DFT results

## Mo$_4$SSe$_7$ [Cm, #8], ultrathin sheet, 2 layers
r²SCAN+D3(BJ) results
mean distance to the nearest neighbour: 2.483 Å
height between the outermost atoms: 9.851 Å
mean spacing of the layers: 6.489 Å